Simulation summary

| crystal | functional | remark | log10 k_fwd (s⁻¹ per site, unit coverages) at 200 °C | log10 k_fwd (s⁻¹ per site, unit coverages) at 300 °C | log10 k_fwd (s⁻¹ per site, unit coverages) at 400 °C | log10 of the reverse rate constant in s⁻¹ at 300 °C, per site at unit coverages |
|---|---|---|---|---|---|---|
| surface reaction AlH3I* + TaI4* ⟶ TaHI4* + AlH2I* on the Al-terminated Al3Ta(110) slab | harmonic transition-state theory on optB88-vdW//rev-vdW-DF2 | the same calculation in rev-vdW-DF2 missed its lab check on barriers | 4.0 | 5.6 | 6.7 | 5.6 |